Computed values

hydrogen-passivated Ge(100)-2×1 surface with a single H on every dimer atom, surface Ge atom (bonded to 3 Ge, and to O of the adsorbate; 0.1 Å below the adsorbate-free surface's top heavy atom) beside reacted O3 (turned into HO3 (with H from the slab, on Ge)), coverage 0.78 per nm² by PBEsol ΔSCF on r2SCAN+rVV10 geometries (remark: a 3p hole stands in for the 3d one; other products may be lower) => core-level Ge 3d5/2 binding energy (from the vacuum level of the adsorbate-free surface, calibrated to one measured line) 34.12 eV, core-level Ge 3d5/2 binding-energy shift (relative to the substrate's own line) 0.41 eV
bare Si0.5Ge0.5(100), with buckled dimers (p(2×2)), surface Ge atom (bonded to 3 Si, and to Sn of the adsorbate; 0.5 Å below the adsorbate-free surface's top heavy atom) beside reacted Sn(NMe2)4 (split into C6H18N3Sn (on Ge and Si) and C2H6N (on Si)), coverage 0.82 per nm² by r2SCAN ΔSCF on r2SCAN+rVV10 geometries (remark: its lab check passed, but had no case like this; one random arrangement of the alloy; a 3p hole stands in for the 3d one; other products may be lower) => core-level Ge 3d5/2 binding energy (from the vacuum level of the adsorbate-free surface, calibrated to one measured line) 34.32 eV, core-level Ge 3d5/2 binding-energy shift (relative to the substrate's own line) 0.40 eV, initial-state part of the Ge 3d5/2 shift (relative to the substrate's own line) 0.39 eV, final-state (screening) part of the Ge 3d5/2 shift (relative to the substrate's own line) 0.01 eV